Calculated properties

Crystal; Space group; Theory; rms Fermi velocity [10⁵ m/s]; a-axis plasma frequency [eV]; Unscreened plasma frequency along b [eV]; ωp (E ∥ c) [eV]
L12 TiIr3; -; r²SCAN; 5.28; 5.88; 5.88; 5.88
Rh1 Ti2; I4/mmm, no. 139; r²SCAN; 4.79; 4.29; 4.29; 3.25